a freestanding (100)-oriented monoclinic ZrO2 (P21/c) thin film with a thickness of 6 cation layers (4 H2O adsorbed on each surface per 28 Å² cell) was studied in r2SCAN+rVV10 (remark: not checked against measurements; some molecules are loosely bound and turn easily; sensitive to the arrangement of H), where its mean Bader charge of H2O bound to no cations (at the face with the lower vacuum level) equals 0.00 e. a substrate-free HfO2 film 6 cation layers thick, cut parallel to the (010) plane of the antipolar Pbca crystal (Miller indices referred to a 10.0 × 5.2 × 5.0 Å cell, 5 H2O adsorbed per 50 Å² surface cell on each side) was studied in r2SCAN+rVV10 (remark: not checked against measurements), where its mean Bader charge of surface H2O species with no bonded cation neighbors equals -0.02 e. a substrate-free Hf0.5Zr0.5O2 film 6 cation layers thick, cut parallel to the (001) plane of the antipolar Pbca crystal (Miller indices referred to a 10.0 × 5.2 × 5.1 Å cell, alternating Hf and Zr planes, 5 H2O adsorbed per 53 Å² cell on each surface) was studied in r2SCAN+rVV10 (remark: not checked against measurements), where its mean Bader charge of surface H2O species with no bonded cation neighbors equals -0.01 e.